Computed values

MoW2Nb2 (#139), (001) biaxial strain, ε_∥ = +4.5%, ε_⊥ = 0 by PBE → density of states within about 0.2 eV of the Fermi level 0.600 states/eV per atom, energy relative to the unstrained cell 108.1 meV/atom, mean in-plane stress, positive in tension 20.50 GPa
NiPd (#187), +0.75% biaxial strain parallel to (10-10) by LDA → density of states within about 0.2 eV of the Fermi level 1.986 states/eV per atom, mean Fermi velocity 2.153 10⁵ m/s, spin polarisation near the Fermi level -78.98 %, largest spin moment on one atom 0.792 μB
Al3TaTi2 (#47), +1% biaxial strain parallel to (100) by PBE → density of states within about 0.2 eV of the Fermi level 0.644 states/eV per atom, energy relative to the unstrained cell 3.063 meV/atom, mean in-plane stress, positive in tension 2.675 GPa
HfTiCN (#160), applied [1-100]–[0001] shear of +0.75% by WC → density of states within about 0.2 eV of the Fermi level 0.298 states/eV per atom, mean Fermi velocity 6.683 10⁵ m/s, energy relative to the unstrained cell 0.395 meV/atom, shear stress 1.506 GPa
Co4ScSi (#187) by PBE+D2 → density of states within about 0.2 eV of the Fermi level 1.163 states/eV per atom, spin polarisation near the Fermi level -60.46 %, largest spin moment on one atom 1.414 μB
collapsed tetragonal calcium iron arsenide, (110) biaxial strain, ε_∥ = -2.4%, ε_⊥ = 0 by PBEsol → density of states within about 0.2 eV of the Fermi level 0.493 states/eV per atom, energy relative to the unstrained cell 15.68 meV/atom, mean in-plane stress, positive in tension -6.933 GPa
AuGaO2 (P4mm) by LDA → density of states within about 0.2 eV of the Fermi level 0.378 states/eV per atom, mean Fermi velocity 6.631 10⁵ m/s
PbSiCSn (R3m) by r²SCAN+rVV10 → density of states within about 0.2 eV of the Fermi level 0.274 states/eV per atom
Pt4SiPb3 (#6) by r²SCAN → density of states within about 0.2 eV of the Fermi level 0.365 states/eV per atom
CuNiRh (#107), -1% biaxial strain parallel to (001) by LDA → density of states within about 0.2 eV of the Fermi level 1.628 states/eV per atom, mean Fermi velocity 2.234 10⁵ m/s, spin polarisation near the Fermi level -14.60 %, largest spin moment on one atom 0.357 μB
TaYSe2Te2 (#187) by PBE+D3(BJ) → density of states within about 0.2 eV of the Fermi level 0.910 states/eV per atom
Sb2Te3 (Immm) by r²SCAN → density of states within about 0.2 eV of the Fermi level 0.624 states/eV per atom
NbVSe4 (#187), in the VNbS4 lattice by LDA → density of states within about 0.2 eV of the Fermi level 0.821 states/eV per atom, spin polarisation near the Fermi level -13.45 %, largest spin moment on one atom 0.512 μB
CuInH2O2 (#115) by r²SCAN+rVV10 (remark: doubtful) → density of states within about 0.2 eV of the Fermi level 0.083 states/eV per atom
Al2Co4NbTi (#25) by RPBE → density of states within about 0.2 eV of the Fermi level 0.931 states/eV per atom
Ni6Al2BiSb (Pmm2) by PBEsol → density of states within about 0.2 eV of the Fermi level 0.544 states/eV per atom
Pb2Co2RuMn (#164) by PBEsol → density of states within about 0.2 eV of the Fermi level 0.565 states/eV per atom, spin polarisation near the Fermi level 22.76 %, largest spin moment on one atom 3.490 μB
B2Al2N3P (Pmm2) by MS2 → density of states within about 0.2 eV of the Fermi level 0.163 states/eV per atom
BiCuBa (#194), at 1 GPa by WC → density of states within about 0.2 eV of the Fermi level 0.101 states/eV per atom
titanium(IV) telluride, nanosheet by revPBE → density of states within about 0.2 eV of the Fermi level 0.468 states/eV per atom
W2HfCN2 (#156), at 12 GPa by LDA → density of states within about 0.2 eV of the Fermi level 0.413 states/eV per atom
Pt3IrGe2Si2 (#6), (001) biaxial strain, ε_∥ = +3%, ε_⊥ = 0 by rev-vdW-DF2 → density of states within about 0.2 eV of the Fermi level 0.321 states/eV per atom, energy relative to the unstrained cell 32.63 meV/atom, mean in-plane stress, positive in tension 9.959 GPa
Au5Ni3 (#99) by PBEsol (remark: doubtful) → density of states within about 0.2 eV of the Fermi level 0.829 states/eV per atom, spin polarisation near the Fermi level -33.59 %
NaMoO2 (R-3m) by PBE → density of states within about 0.2 eV of the Fermi level 0.263 states/eV per atom, mean Fermi velocity 6.321 10⁵ m/s